HfV<sub>2</sub> (space group I4<sub>1</sub>/amd); r²SCAN; total magnetic moment per atom: 0.0 μ_B/atom
VMoBr<sub>6</sub> (space group P-6); r²SCAN+rVV10; total magnetic moment per atom: 0.0 μ_B/atom